CdHgSSe (space group Pmm2, orthorhombic) by DFT-r2SCAN → formation enthalpy -0.49 eV/atom
ZnCaP (space group C2/m, monoclinic) by SCAN (remark: doubtful: it includes the strain energy of another functional's geometry) → formation enthalpy -0.87 eV/atom
Li2GeF6 (space group P-31m) by vdW-DF2 → formation enthalpy -2.90 eV/atom
CdCuAgGeSe4 (space group I-4, tetragonal) by r2SCAN+rVV10 → formation enthalpy -0.37 eV/atom
TaSnF6 (space group Fm-3m, cubic) by r2SCAN+rVV10 → formation enthalpy -2.80 eV/atom
TiScB4 (space group P6/mmm, hexagonal), 1 + 1 superlattice by PET-OMAD-S (machine-learned potential) → formation enthalpy -1.02 eV/atom
NiPdSi2 (space group Pmm2, orthorhombic) by PET-OMat-S (machine-learned potential) → formation enthalpy -0.43 eV/atom
VPO5 (space group P4/nmm) by DFT-r2SCAN (remark: doubtful: it includes the strain energy of another functional's geometry) → formation enthalpy -2.41 eV/atom; vs expt.: VPO5 (phase not stated): formation enthalpy = -1658.5 kJ/mol (298 K)
B5Al2P4As3 (space group R3m, rhombohedral) by PET-OMAD-S (machine-learned potential) → formation enthalpy -0.12 eV/atom
IrRbKCsH6 (space group F-43m, cubic) by r2SCAN+SOC → formation enthalpy -0.43 eV/atom
GaCdAsS (space group R3m, rhombohedral) by DFT-HSE06 → formation enthalpy -0.60 eV/atom
SbNTe (space group P21/c, monoclinic) by rVV10 → formation enthalpy 0.05 eV/atom